First-principles data

[PBEsol+DMFT] tetragonal MgO4V2 (No. 141): highest long-lived on-site d-electron moment in the paramagnetic (PM) phase = 1.922 μB, largest instantaneous d-shell moment m_inst = 2.140 μB